Simulation summary

With PBE, we obtain for ordered Si0.5Ge0.5 (P3m1) (+1.6% (0001) biaxial strain, out-of-plane dimension fixed) a wavenumber of the lowest-lying optical phonon at the Brillouin zone centre (negative if imaginary) of 55.78 cm⁻¹.

Calculations on trigonal tellurium (P3_121) (under biaxial strain of -1.5% in the (10-10) plane) with LDA yield a wavenumber of the lowest-lying optical phonon at the Brillouin zone centre (negative if imaginary) of 76.70 cm⁻¹.

Calculations on Ta3C2 (P63/mmc) with MACE-MPA-0 (machine-learned potential) yield a wavenumber of the lowest-lying optical phonon at the Brillouin zone centre (negative if imaginary) of -64.63 cm⁻¹.

Calculations on In2GaAlO6 (P-6m2) (-4.5% biaxial strain in the (0001) plane) with PBE yield a wavenumber of the lowest-lying optical phonon at the Brillouin zone centre (negative if imaginary) of 83.54 cm⁻¹, a mean high-frequency relative permittivity of 4.119, a static refractive index n(0) averaged over directions of 2.030 and a Δn (ne − no) of -0.003.

With PET-OMat-S (machine-learned potential), we obtain for rammelsbergite (NiAs2) (Pnnm) (+1.2% uniaxial strain along [010]) a wavenumber of the lowest-lying optical phonon at the Brillouin zone centre (negative if imaginary) of 124.0 cm⁻¹.

With LDA, we obtain for SnCu4As10 (R3m) a wavenumber of the lowest-lying optical phonon at the Brillouin zone centre (negative if imaginary) of 26.41 cm⁻¹.

With PET-OMAD-S (machine-learned potential), we obtain for Ca4P2O (I4/mmm) a wavenumber of the lowest-lying optical phonon at the Brillouin zone centre (negative if imaginary) of 103.4 cm⁻¹.

With MACE-MPA-0 (machine-learned potential), we obtain for a nanosheet of TaS2 (tantalum disulfide) a wavenumber of the lowest-lying optical phonon at the Brillouin zone centre (negative if imaginary) of 170.3 cm⁻¹.